Simulation summary

1. amorphous indium zinc oxide with an atomic In:Zn ratio of 5:1, In atom (bonded to 5 O; 2.81 Å from the defect) at interstitial H (charge -1; as H on metal; nearest metals In at 1.9 Å, In at 2.0 Å, In at 2.8 Å, Zn at 3.0 Å and In at 3.2 Å): LAK on r2SCAN geometries (remark: such values missed their lab check, which had only other elements; a learned potential made the glass; usually not the lowest form at this charge; includes a lasting rearrangement of the glass) ¹¹⁵In quadrupole coupling C_Q (eQV_zz/h) -131 MHz
2. amorphous indium gallium oxide with an atomic In:Ga ratio of 2:1, In atom (bonded to 5 O; 3.63 Å from the defect) at interstitial H (charge -1; as H on metal; nearest metals In at 1.8 Å, In at 2.0 Å, Ga at 2.7 Å, In at 3.5 Å and In at 3.6 Å): DFT (r2SCAN) (remark: such values missed their lab check, which had only other elements; a learned potential made the glass; usually not the lowest form at this charge; includes a lasting rearrangement of the glass; the sign means little, as η is near 1) ¹¹⁵In quadrupole coupling C_Q (eQV_zz/h) 267 MHz, quadrupolar asymmetry 0.96
3. amorphous indium zinc oxide with an atomic In:Zn ratio of 2:1, In atom (bonded to 5 O; 3.87 Å from the defect) at an O vacancy with one H 3.7 Å away (charge -1; as H on metal; the missing O was bonded to 1 In and 2 Zn; the metals nearest to the vacant site are Zn at 1.7 Å, In at 1.8 Å, Zn at 1.8 Å, Zn at 3.0 Å and In at 3.4 Å): DFT (r2SCAN) (remark: such values missed their lab check, which had only other elements; a learned potential made the glass; it may ionize in a larger cell; metals trap two of the electrons, and in HSE06 such forms are almost never as stable as charge +1) ¹¹⁵In quadrupole coupling C_Q (eQV_zz/h) 159 MHz, quadrupolar asymmetry 0.52
4. amorphous oxide with a metal composition of In:Ga:Zn = 3:2:1, In atom (bonded to 7 O; to 6 O without the defect; 2.58 Å from the defect) at interstitial H (charge +1; as a hydroxyl; nearest metals Zn at 2.3 Å, Ga at 2.4 Å, In at 2.6 Å, Ga at 3.0 Å and In at 3.0 Å): HSE06 on r2SCAN geometries (remark: such values missed their lab check, which had only other elements; a learned potential made the glass; the sign means little, as η is near 1) ¹¹⁵In quadrupole coupling C_Q (eQV_zz/h) -73 MHz
5. amorphous oxide with a metal composition of In:Ga:Zn = 3:1:1, In atom (bonded to 6 O; 3.64 Å from the defect) at an O vacancy (charge +2; the missing O was bonded to 3 In and 1 Zn; nearest metals In at 2.5 Å, In at 2.6 Å, Zn at 2.7 Å, In at 2.9 Å and In at 3.4 Å): HSE06 on r2SCAN geometries (remark: such values missed their lab check, which had only other elements; a learned potential made the glass) ¹¹⁵In quadrupole coupling C_Q (eQV_zz/h) -281 MHz
6. amorphous oxide with a metal composition of In:Ga:Zn = 2:1:2, In atom (neighbours O at 2.10, 2.10, 2.15, 2.27, 2.34 and 2.34 Å; nearest metal Zn at 2.89 Å; 3.76 Å from the defect) at interstitial H (charge +1; as a hydroxyl; nearest metals Zn at 2.5 Å, Ga at 2.5 Å, Zn at 2.5 Å, In at 2.7 Å and In at 2.7 Å): LAK on r2SCAN geometries (remark: such values missed their lab check, which had only other elements; a learned potential made the glass; includes a lasting rearrangement of the glass) ¹¹⁵In quadrupole coupling C_Q (eQV_zz/h) -273 MHz, quadrupolar asymmetry 0.60
7. amorphous oxide with a metal composition of In:Ga:Zn = 2:1:3, In atom (bonded to 5 O; to 6 O without the defect; 2.37 Å from the defect) at an O vacancy holding one H (charge +1; as H on metal; the missing O was bonded to 2 In and 2 Zn; nearest metals Zn at 2.0 Å, In at 2.1 Å, In at 2.4 Å, Zn at 2.5 Å and Zn at 3.5 Å): DFT (r2SCAN) (remark: such values missed their lab check, which had only other elements; a learned potential made the glass) ¹¹⁵In quadrupole coupling C_Q (eQV_zz/h) 207 MHz, quadrupolar asymmetry 0.89
8. amorphous oxide with a metal composition of In:Ga:Zn = 5:1:6, In atom (with a share of the trapped electrons; neighbours O at 2.08, 2.20, 2.24 and 2.25 Å; nearest metal Zn at 2.71 Å; 2.08 Å from the defect) at an O vacancy (charge 0; the missing O was bonded to 3 In and 1 Zn; nearest metals Zn at 1.6 Å, In at 2.1 Å, In at 2.3 Å, In at 2.8 Å and In at 2.9 Å): DFT (r2SCAN) (remark: such values missed their lab check, which had only other elements; a learned potential made the glass) ¹¹⁵In quadrupole coupling C_Q (eQV_zz/h) -239 MHz, quadrupolar asymmetry 0.72